First-principles data

According to MACE-MPA-0 (machine-learned potential), a (11-20) slab of Al₆NiCo (No. 160) (6.9 Å film) has a surface energy of 1.2 J/m2.